formula & system & theory & remark & C$\bar{1}$3 isotropic hyperfine constant (A$_{iso}$) on the maximum-spin atom, charge state +1 [MHz] \\
\hline
Si vacancy near the 4H-SiC/nitrided SiO$_2$ interface, polar faces & 0.6 Å into the 4H-SiC from interface 1, the Si face, (0001), of 4H-SiC against nitrided SiO2, at a site bonded to 3 C + 1 N & HSE & one site in one model; the defect moves or rebonds away from this site; this method missed its lab check & 132.8 \\